Computed values

Calculations on Ti₃VRu₂Si₄ in No. 38 with DFT (r2SCAN) yield a formation energy of -0.75 eV/atom.
Calculations on a neutral vacancy on the tellurium sublattice (site 2 of 2) in Te₃Se₄ in No. 12 (tellurium-rich, 35 atoms/cell) with r2SCAN+D3(BJ) yield an E_f of -0.33 eV.
Calculations on Si substituting for Ge (9-fold site) in Ca5Ge3H in Fmmm (1 in 12) with vdW-DF2 yield a DOS near E_F (about ±0.4 eV) of 0.523 states/eV per atom.
Calculations on a nickel substitutional on palladium (site 1 of 2) in Pd₄Al in No. 198 (doped with 3.12% nickel) with DFT (r2SCAN) yield a DOS near E_F (about ±0.4 eV) of 0.646 states/eV per atom.
Calculations on a (101)-oriented Co₂Pt₃Cu surface in No. 123 (t_film = 5.2 Å) with HSE12 (remark: doubtful) yield a vacuum work function of 4.79 eV.
With PET-MAD-S 1.6 (machine-learned potential), we obtain for NbGaF₆ in No. 225 an elastic stiffness coefficient c11 of 18.40 GPa, an elastic stiffness coefficient c12 of 6.37 GPa and an elastic stiffness coefficient c44 of -7.89 GPa.
Calculations on LaPdGaAl in No. 160 with BLYP yield a DOS near E_F (about ±0.2 eV) of 0.693 states/eV per atom and an avg. Fermi velocity v_F of 3.766 10⁵ m/s.
Calculations on the (001) surface of Ca4In2O in I41/amd (6.8 Å film) with hybrid DFT (HSE06) yield a computed electronic band gap of 0.00 eV.